| Formula | Case | Functional | Work function [eV] |
|---|---|---|---|
| YZrGe | (100) thin film, about 8 Å thick (on the ordered crystal's own axes) | LDA | 3.59 |